Simulation summary

Cd2SeTe [Pmmn] / LDA / density of states within about 0.2 eV of the Fermi energy 0.134 states/eV per atom